Calculated properties

formula	symmetry	functional	result
Cs2LiNp2S6	C2/m	r2SCAN+rVV10	electron DOS mass m$_{de}$ 2.1 m_e; conduction band effective density of states N$_{c}$ at 300 K 7.5e+19 per cm³; energy difference from the first conduction band to the next with the same spin 0.03 eV; energy of the opposite-spin conduction band minimum above the CBM 1.15 eV; effective hole mass 2.7 m_e; hole DOS mass m$_{dh}$ 2.5 m_e
C12H12CdCl2N2	C2/c	r2SCAN+rVV10	electron DOS mass m$_{de}$ 9.2 m_e; conduction band effective density of states N$_{c}$ at 300 K 7e+20 per cm³; energy separation between the two lowest conduction bands 0.25 eV; effective hole mass 3.5 m_e; hole DOS mass m$_{dh}$ 4.3 m_e; effective density of states at the valence band edge at 300 K 2.2e+20 per cm³
ordered Mg$_{0.75}$Hg$_{0.25}$Te	P$\bar{4}$3m, No. 215	r2SCAN+rVV10	electron DOS mass m$_{de}$ 0.20 m_e; conduction band effective density of states N$_{c}$ at 300 K 2.3e+18 per cm³; energy separation between the two lowest conduction bands 1.45 eV; effective hole mass 0.83 m_e; hole DOS mass m$_{dh}$ 2.9 m_e; effective density of states at the valence band edge at 300 K 1.2e+20 per cm³
Rb3UF8	I4/mmm	r2SCAN+U	electron DOS mass m$_{de}$ 28 m_e; conduction band effective density of states N$_{c}$ at 300 K 3.8e+21 per cm³; energy difference from the first conduction band to the next with the same spin 0.00 eV; energy of the opposite-spin conduction band minimum above the CBM 0.71 eV; hole DOS mass m$_{dh}$ 21 m_e; effective density of states at the valence band edge at 300 K 2.4e+21 per cm³
Rb$_{5}$CoO$_{2}$Se	P4/mmm, No. 123	r2SCAN+rVV10	electron DOS mass m$_{de}$ 1.5 m_e; conduction band effective density of states N$_{c}$ at 300 K 4.8e+19 per cm³; energy difference from the first conduction band to the next with the same spin 0.00 eV; effective hole mass 24 m_e; hole DOS mass m$_{dh}$ 11 m_e; effective density of states at the valence band edge at 300 K 9.3e+20 per cm³
SrZn$_{2}$WN$_{4}$	I$\bar{4}$2m, No. 121	r²SCAN	electron DOS mass m$_{de}$ 0.79 m_e; conduction band effective density of states N$_{c}$ at 300 K 1.8e+19 per cm³; energy separation between the two lowest conduction bands 0.98 eV; effective hole mass 1.1 m_e; hole DOS mass m$_{dh}$ 2.3 m_e; effective density of states at the valence band edge at 300 K 8.7e+19 per cm³
LiTlZrF$_{6}$	P$\bar{3}$1c, No. 163	r²SCAN	electron DOS mass m$_{de}$ 3.3 m_e; conduction band effective density of states N$_{c}$ at 300 K 1.5e+20 per cm³; energy separation between the two lowest conduction bands 0.04 eV; effective hole mass 1.8 m_e; hole DOS mass m$_{dh}$ 2.1 m_e; effective density of states at the valence band edge at 300 K 7.7e+19 per cm³
Tl(BF$_{4}$)F	P$\bar{1}$, No. 2	r²SCAN	electron DOS mass m$_{de}$ 6.4 m_e; conduction band effective density of states N$_{c}$ at 300 K 4.1e+20 per cm³; energy separation between the two lowest conduction bands 3.73 eV; effective hole mass 3.0 m_e; hole DOS mass m$_{dh}$ 4.8 m_e; effective density of states at the valence band edge at 300 K 2.6e+20 per cm³